| Crystal | Symmetry | System | Method | Remark | WF [eV] |
|---|---|---|---|---|---|
| PbFCl-type NdSeF(100) | - | 4.0 Å slab | DFT (PBEsol) | - | 5.3 |
| Pd2PtGe2 | Cmc21 | (010) surface, 6.8 Å film | HSE06 hybrid DFT | - | 4.5 |
| orthorhombic Hf4 Pd1 Rh1(010) | Cmmm | 10.5 Å slab | DFT-LDA | - | 3.5 |
| orthorhombic Sb2 Sr1 Zn1(010) | Pnma | 10.9 Å slab | r2SCAN meta-GGA | - | 4.0 |
| Al1 N1 Zr3 | - | (110) surface slab, thickness of about 10 Å, with substitution of the outermost Al by Ga | DFT (PBEsol) | - | 3.3 |
| Sc3SiSe | - | (100) film, about 15 Å thick (on the ordered crystal's own axes), with Y for the outermost Sc | DFT (PBEsol) | - | 2.9 |
| LiC6 | P6/mmm | (10-10) surface, 3.7 Å film | r2SCAN meta-GGA | - | 6.4 |
| orthorhombic Co1 Nb1(001) | Pnma | 5.0 Å slab | r2SCAN meta-GGA | - | 4.1 |
| monoclinic ordered Ta0.5Nb0.5Ge2(010) | C2/m | 10.1 Å slab | r2SCAN+SOC | - | 4.5 |
| Ca2Pd4InSn | - | (10-10) film, about 8 Å thick, with Eu for the outermost Ca | r2SCAN meta-GGA | - | 3.3 |
| monoclinic Ag1 Al1 Cu1(010) | P21/m | 6.6 Å slab | r2SCAN meta-GGA | doubtful | 4.6 |
| monoclinic Ge1 Nb4 Se8 | C2/m | ultrathin sheet, 1 ML | HSE06 hybrid DFT | - | 5.7 |
| PtN2 (platinum pernitride) | - | (001) surface slab, thickness of about 12 Å, with substitution of the outermost N by P | TM | - | 5.1 |
| orthorhombic Co1 Sn1 Y1(100) | Pnma | 14.4 Å slab | EV93 | - | 3.8 |
| C4 V1 W1 Zr2 | - | (11-20) surface slab, thickness of about 8 Å, with substitution of the outermost Zr by Nb | DFT (PBEsol) | doubtful: the cells may differ in a second way, such as a distortion that only some of them made, so their differences needn't come from the stated change | 4.1 |
| orthorhombic Al2 La3 Sn2(100) | Immm | 6.6 Å slab | HSEsol | - | 3.6 |
| Cu1 Ga1 Y2 | - | (110) surface slab, thickness of about 7 Å, with substitution of the outermost Ga by Au | HSE06 hybrid DFT | - | 3.4 |
| Hg2 La1 | - | (11-20) surface slab, thickness of about 8 Å, with substitution of the outermost Hg by Cu | r2SCAN meta-GGA | - | 3.2 |
| rhombohedral Al3 Cu1(11-20) | R-3m | 4.2 Å slab | r2SCAN meta-GGA | - | 4.4 |
| ZrCuGa | Pnma | (100) surface, 6.5 Å film | r2SCAN meta-GGA | - | 4.6 |
| HfPo | P63/mmc | (11-20) surface, 5.6 Å film | DFT (PBEsol) | - | 3.7 |
| cubic Al1 Rh1 Ru1 Ti1(110) | F-43m | 10.6 Å slab | r2SCAN+rVV10 | - | 4.5 |
| monoclinic Ni2 Zr5(100) | C2/c | 7.6 Å slab | DFT-LDA | - | 3.2 |
| rhombohedral Au1 Ni1 Pd2(10-10) | R-3m | 6.4 Å slab | DFT-LDA | - | 5.4 |